DFT results

## glassy BCH (atomic ratio B:C:H = 37:31:32, mass density 2.208 g cm⁻³)
r2SCAN+rVV10 results
remark: a learned potential made the glass; the glass is under strong stress
phonon heat capacity C_v(500 K) in the harmonic approximation: 1.78 J/g·K
phonon heat capacity C_v(600 K) in the harmonic approximation: 2.01 J/g·K

## glassy Ge0.43S0.4Te0.17
r2SCAN+rVV10 results
remark: a learned potential made the glass
phonon heat capacity C_v(100 K) in the harmonic approximation: 0.233 J/g·K
phonon heat capacity C_v(150 K) in the harmonic approximation: 0.289 J/g·K
phonon heat capacity C_v(200 K) in the harmonic approximation: 0.321 J/g·K
phonon heat capacity C_v(250 K) in the harmonic approximation: 0.339 J/g·K
phonon heat capacity C_v(300 K) in the harmonic approximation: 0.350 J/g·K
phonon heat capacity C_v(400 K) in the harmonic approximation: 0.362 J/g·K

## a-Si36C44H20 (at.%, 2.317 g/cc)
r2SCAN+rVV10 results
remark: a learned potential made the glass
phonon heat capacity C_v(500 K) in the harmonic approximation: 1.15 J/g·K
phonon heat capacity C_v(600 K) in the harmonic approximation: 1.24 J/g·K

## amorphous Si53B36Zr11 oxide
r2SCAN+rVV10 results
remark: a learned potential made the glass; the cells have voids
phonon heat capacity C_v(500 K) in the harmonic approximation: 0.928 J/g·K
phonon heat capacity C_v(600 K) in the harmonic approximation: 0.994 J/g·K

## glassy La0.38Ti0.33Zr0.29O1.81
r2SCAN+rVV10 results
remark: a learned potential made the glass
phonon heat capacity C_v(500 K) in the harmonic approximation: 0.509 J/g·K
phonon heat capacity C_v(600 K) in the harmonic approximation: 0.524 J/g·K

## glassy Te0.81In0.19
r2SCAN+rVV10 results
remark: a learned potential made the glass
phonon heat capacity C_v(100 K) in the harmonic approximation: 0.169 J/g·K
phonon heat capacity C_v(150 K) in the harmonic approximation: 0.184 J/g·K
phonon heat capacity C_v(200 K) in the harmonic approximation: 0.190 J/g·K
phonon heat capacity C_v(250 K) in the harmonic approximation: 0.194 J/g·K
phonon heat capacity C_v(300 K) in the harmonic approximation: 0.195 J/g·K
phonon heat capacity C_v(400 K) in the harmonic approximation: 0.197 J/g·K

## glassy CH (atomic ratio C:H = 51:49, mass density 1.626 g cm⁻³)
r2SCAN+rVV10 results
remark: a learned potential made the glass
phonon heat capacity C_v(100 K) in the harmonic approximation: 0.308 J/g·K
phonon heat capacity C_v(150 K) in the harmonic approximation: 0.515 J/g·K
phonon heat capacity C_v(200 K) in the harmonic approximation: 0.716 J/g·K
phonon heat capacity C_v(250 K) in the harmonic approximation: 0.918 J/g·K
phonon heat capacity C_v(300 K) in the harmonic approximation: 1.12 J/g·K
phonon heat capacity C_v(400 K) in the harmonic approximation: 1.51 J/g·K

## glassy aluminum hafnium zirconium oxynitride (Al0.76Hf0.13Zr0.11O0.861N0.506)
r2SCAN+rVV10 results
remark: a learned potential made the glass
phonon heat capacity C_v(500 K) in the harmonic approximation: 0.668 J/g·K
phonon heat capacity C_v(600 K) in the harmonic approximation: 0.701 J/g·K